Formula; Symmetry; Case; Method; Result; experiment
WCrSi4C6; P3m1; +1.6% biaxial strain in the (0001) plane; HSE06; calculated band gap 0.00 eV; -
BaSr3S4; P4/mmm; -; r²SCAN; Debye temperature from elastic constants 312.1 K; -
monoclinic ordered Si0.5Ge0.25Sn0.25; P2/m; (010) biaxial strain, ε_∥ = +1.5%, ε_⊥ = 0; r2SCAN-L; "energy relative to the unstrained structure 4.859 meV/atom; avg. in-plane stress (+ = tension) 2.309 GPa"; -
In3Al2P5; C2/m; -; PET-OMat-S (machine-learned potential); "G_H 38.55 GPa; polycrystalline Young's modulus (Hill) 99.75 GPa; ν_H 0.294; polycrystalline longitudinal sound velocity 5.244 km s⁻¹; transverse sound velocity v_t of the polycrystalline aggregate 2.834 km s⁻¹; Debye temperature from elastic constants 352.1 K"; -
tetragonal MgZrO3; P4mm; -; r2SCAN+rVV10; formation energy per atom -3.10 eV atom⁻¹; -
tetragonal CuCd2GaS4; I-42m; -1% uniaxial strain parallel to [001]; HSE06; calculated band gap 1.94 eV; -
L21 MnCo2Al; -; -; optB88-vdW; "N(E) within ~0.2 eV of E_F 0.534 states/eV per atom; mean carrier speed at the Fermi energy 1.614 10⁵ m/s; spin polarization near the Fermi level 84.66 %; G_H 100.9 GPa; polycrystalline Young's modulus (Hill) 258.5 GPa; elastic stiffness coefficient c11 272.8 GPa"; -
tetragonal Fe2B; I4/mcm; -; MVS; magnetic moment per atom 1.54 μB per atom; saturation moment per atom = 1.27 μB (extrapolated to 0 K)